{"compound": "Bi₂HgSe₄", "space_group": "Cmc2₁", "method": "r2SCAN+rVV10", "bulk modulus B [GPa]": 32}
{"compound": "NaLiB2O4", "space_group": "R3", "method": "r2SCAN+rVV10", "bulk modulus B [GPa]": 56}